Calculated properties

Calculations on the reaction Rh(C2H4)2(Cp)* → Rh(C2H4)(Cp)* + C2H4* on Rh(111) precovered with 1.9 (Cp) per nm² (1.57 nm² cell) with RPBE//rev-vdW-DF2 (remark: only an estimate, as no saddle converged; the reactant is unbound in this method, so this means little) yield an ETS − EIS, with the adsorbed reactant as initial state of 0.93 eV.
Calculations on the reaction Ru(chd)(CO)3* → Ru(CO)3* + chd* on Ru(0001) precovered with 5.0 O per nm² (1.59 nm² cell, chd: 1,3-cyclohexadiene) with r2SCAN+rVV10//rev-vdW-DF2 (remark: the same calculation in rev-vdW-DF2 missed its lab check on clean surfaces' barriers; the path may rise further; only an estimate, as no saddle converged) yield an ETS − EIS, with the adsorbed reactant as initial state of 3.25 eV.
With optB88-vdW//rev-vdW-DF2, we obtain for the elementary step CH3CH2CH2CH* → CH3CH2CH2C* + H* over the silicon-terminated (021) facet of C49-phase TiSi2 (axis convention a < c < b) (remark: the same calculation in rev-vdW-DF2 missed its lab check) an ETS − EIS, with the adsorbed reactant as initial state of 0.73 eV.
Calculations on CHCHC(CHC)CHCH* → CHCHC(CHC)CHC* + H* on Ni(111) with optB88-vdW//rev-vdW-DF2 (remark: the same calculation in rev-vdW-DF2 missed its lab check) yield an ETS − EIS, with the adsorbed reactant as initial state of 0.62 eV.
With RPBE//rev-vdW-DF2, we obtain for CH2NH* dissociation into CH2* + NH* on the nitrogen-terminated (10-11) surface of ε-TaN an ETS − EIS, with the adsorbed reactant as initial state of 1.42 eV and a TS energy vs. gas-phase reactant of -1.02 eV.
With r2SCAN+rVV10//rev-vdW-DF2, we obtain for cyclo[C(CH2CH3)CH2CH2CH2CH]* → cyclo[C(CH2CH3)CH2CH2CHCH]* + H* on Ru/Si-terminated CsCl-type RuSi(110) (remark: the same calculation in rev-vdW-DF2 missed its lab check) an ETS − EIS, with the adsorbed reactant as initial state of 0.89 eV and a TS energy vs. gas-phase reactant of -0.14 eV.
Calculations on the reaction CH2NH* → CH2* + NH* on Sc/Si-terminated ScSi(010) (axes c < a < b) with RPBE//rev-vdW-DF2 (remark: the program warned about an electronic state) yield an ETS − EIS, with the adsorbed reactant as initial state of 1.69 eV and a TS energy vs. gas-phase reactant of 0.55 eV.
With rev-vdW-DF2, we obtain for CH2C(O)CHC(CH2)O* → CH2C(O)CHC(CH)O* + H* on Mo(111) (remark: this method missed its lab check) an ETS − EIS, with the adsorbed reactant as initial state of 0.93 eV.
With r2SCAN+rVV10//rev-vdW-DF2, we obtain for the dissociation step *CH2NH → *CH2 + *NH on the (111) facet of NiSi terminated by both Ni and Si (remark: the same calculation in rev-vdW-DF2 missed its lab check) an ETS − EIS, with the adsorbed reactant as initial state of 1.14 eV and a TS energy vs. gas-phase reactant of -1.64 eV.
With rev-vdW-DF2, we obtain for the reaction CO2* → CO* + O* on Al/Ir-terminated IrAl(110) (remark: this method missed its lab check) an ETS − EIS, with the adsorbed reactant as initial state of 0.22 eV and a TS energy vs. gas-phase reactant of -0.28 eV.
Calculations on the reaction NH2* → NH* + H* on Si-terminated NbSi2(10-12) with RPBE//rev-vdW-DF2 (remark: the surface itself rearranges) yield an ETS − EIS, with the adsorbed reactant as initial state of 1.47 eV.
Calculations on the reaction C2H4* → 2 CH2* on Al-terminated Al3Ti(110) with rev-vdW-DF2 (remark: this method missed its lab check) yield an ETS − EIS, with the adsorbed reactant as initial state of 1.27 eV and a TS energy vs. gas-phase reactant of 0.79 eV.
Calculations on the elementary step SiBrCH3* + * → CH3* + SiBr* on Si-terminated Mo3Si(110) with rev-vdW-DF2 (remark: this method missed its lab check) yield an ETS − EIS, with the adsorbed reactant as initial state of 1.31 eV.
Calculations on the reaction SiH* → H* + Si* on Ni-terminated δ-Ni2Si(100) (axes b < a < c) with RPBE//rev-vdW-DF2 yield an ETS − EIS, with the adsorbed reactant as initial state of 0.37 eV.
Calculations on CN dissociation (CN* → C* + N*) on Ir(111) with atomic carbon preadsorbed at 3.9 nm⁻² (surface cell area 1.03 nm²) with RPBE//rev-vdW-DF2 (remark: the barrier may be too high, as the path starts above the reactants' lowest state; the layer rearranges into a higher form than its reference, and a lower one may exist; the search may have missed a lower arrangement of the layer) yield an ETS − EIS, with the adsorbed reactant as initial state of 2.50 eV, an ETS − E(separately adsorbed products) of 1.68 eV and a change in transition-state energy from the clean surface, with both energies relative to the gas of 1.00 eV.
With r2SCAN+rVV10//rev-vdW-DF2, we obtain for splitting of SiFCH3* into co-products CH3* and SiF* on the (110) face of tungsten (remark: the same calculation in rev-vdW-DF2 missed its lab check) an ETS − EIS, with the adsorbed reactant as initial state of 0.32 eV.
With rev-vdW-DF2, we obtain for the reaction PF2* → PF* + F* on Co(0001) (remark: this method missed its lab check) an ETS − EIS, with the adsorbed reactant as initial state of 0.74 eV.
Calculations on the reaction AlH3(N(CH3)3)* → AlH3* + N(CH3)3* on Al-terminated RuAl(100) precovered with 14.9 Al per nm² (1.07 nm² cell) with r2SCAN+rVV10//rev-vdW-DF2 (remark: the same calculation in rev-vdW-DF2 missed its lab check on clean surfaces' barriers; a bond is so stretched that an adsorbate may be little more than its pieces; an adsorbed state may be short-lived; the barrier may be far too high, as the path may not begin at the reactant's lowest pose; the layer is metastable; only an estimate, as no saddle converged) yield an ETS − EIS, with the adsorbed reactant as initial state of 0.69 eV.
With RPBE//rev-vdW-DF2, we obtain for cleavage of chlorine from surface-bound AlClI, with AlI and Cl both staying adsorbed, on θ-CuAl2(001) terminated by aluminum an ETS − EIS, with the adsorbed reactant as initial state of 0.46 eV.
With rev-vdW-DF2, we obtain for the CH3CHCH2* → CH3CHCH* + H* step on the Si-terminated RhSi(011) slab (MnP prototype, axes b < a < c) (remark: this method missed its lab check) an ETS − EIS, with the adsorbed reactant as initial state of 0.86 eV and a TS energy vs. gas-phase reactant of -0.10 eV.
With RPBE//rev-vdW-DF2, we obtain for the reaction Al(CH3CH(CH2)CH3)2Cl* → Al(CH3CH(CH2)CH3)2* + Cl* on Al/Rh-terminated RhAl(110) (remark: an adsorbate has partly split) an ETS − EIS, with the adsorbed reactant as initial state of 0.09 eV.
With optB88-vdW//rev-vdW-DF2, we obtain for CHCHCHCO* → CHCHCHC* + O* on Cu(111) (remark: the same calculation in rev-vdW-DF2 missed its lab check) an ETS − EIS, with the adsorbed reactant as initial state of 1.50 eV.
With r2SCAN+rVV10//rev-vdW-DF2, we obtain for the dissociation of adsorbed SiCl2CH3 into adsorbed CH3 and SiCl2 on Si-terminated hexagonal MoSi2(10-11) (remark: the same calculation in rev-vdW-DF2 missed its lab check) an ETS − EIS, with the adsorbed reactant as initial state of 0.65 eV.
Calculations on the reaction Sc(Me-amd)Cp2* → ScCp2* + Me-amd* on Al/Sc-terminated Al3Sc(111) (Me-amd: N,N'-dimethylacetamidinate) with RPBE//rev-vdW-DF2 (remark: only an estimate, as no saddle converged; the reactant is unbound in this method, so this means little) yield an ETS − EIS, with the adsorbed reactant as initial state of 1.12 eV.
With RPBE//rev-vdW-DF2, we obtain for dissociation of adsorbed Ta(CH3)3Cl into Ta(CH3)3* and Cl* on Si-terminated TaSi2(10-12) an ETS − EIS, with the adsorbed reactant as initial state of 0.70 eV.
With r2SCAN+rVV10//rev-vdW-DF2, we obtain for H loss from CH3* to give CH2* and H* on the Si-terminated (210) facet of HfSi (axis convention b < c < a) (remark: the same calculation in rev-vdW-DF2 missed its lab check) an ETS − EIS, with the adsorbed reactant as initial state of 0.91 eV.
Calculations on CHCC* → CH* + C2* on Si-terminated IrSi(011) (lattice parameters b < a < c) with r2SCAN+rVV10//rev-vdW-DF2 (remark: the same calculation in rev-vdW-DF2 missed its lab check) yield an ETS − EIS, with the adsorbed reactant as initial state of 1.57 eV.
With r2SCAN+rVV10//rev-vdW-DF2, we obtain for *AlH2F → *AlHF + *H on the Al/Ni-terminated NiAl(110) facet (remark: the same calculation in rev-vdW-DF2 missed its lab check) an ETS − EIS, with the adsorbed reactant as initial state of 0.08 eV and a TS energy vs. gas-phase reactant of -2.32 eV.
With optB88-vdW//rev-vdW-DF2, we obtain for the reaction TaCl* → Ta* + Cl* on Al-terminated Al3Ta(110) (remark: the same calculation in rev-vdW-DF2 missed its lab check) an ETS − EIS, with the adsorbed reactant as initial state of 0.91 eV.
Calculations on the reaction SiH3I* → SiH3* + I* on Si-terminated tetragonal WSi2(112) with r2SCAN+rVV10//rev-vdW-DF2 (remark: the same calculation in rev-vdW-DF2 missed its lab check) yield an ETS − EIS, with the adsorbed reactant as initial state of 0.15 eV and a TS energy vs. gas-phase reactant of -0.37 eV.
With rev-vdW-DF2, we obtain for the CH3O* → CH3* + O* step on the Al-terminated γ-TiAl(110) slab (remark: this method missed its lab check; the program warned about an electronic state) an ETS − EIS, with the adsorbed reactant as initial state of 1.09 eV.
Calculations on the reaction CCCC* → 2 C2* on Co/Si-terminated CoSi(100) with r2SCAN+rVV10//rev-vdW-DF2 (remark: the same calculation in rev-vdW-DF2 missed its lab check; the slab's lower magnetic state isn't used) yield an ETS − EIS, with the adsorbed reactant as initial state of 0.76 eV.